Computed values

CuIn2Al3O8 in No. 8, ε_biax = -1.6% in the (001) plane by SevenNet-l3i5 (machine-learned potential) → total energy per atom referenced to zero strain 4.171 meV atom⁻¹, half-trace of the in-plane stress tensor (compression negative) -3.657 GPa